DFT results

Formula	System	Theory	Nearest-neighbour C_ads–Ir_surf distance [Å]	Nearest-neighbour O_ads–Ir_surf distance [Å]	Maximum C-C bond length within the adsorbate [Å]	Longest carbon-oxygen bond length in the adsorbate [Å]
CH2C(O)CC(CH)O(ads) on O-precovered Ir(211) with an O areal density of 3.7 × 10^14 cm⁻²	1.09 nm² cell	rev-vdW-DF2	2.01	2.12	1.49	1.29